formula  space group  case  theory  result
BN  -  atomically thin sheet  r2SCAN  calculated band gap 5.2 eV
LiBC$_5$  Amm2, No. 38  neutral carbon vacancy (V$_{C}$) (site 1 of 3), 28-atom supercell  PBEsol  density of states within about 0.4 eV of the Fermi level 0.096 states/eV per atom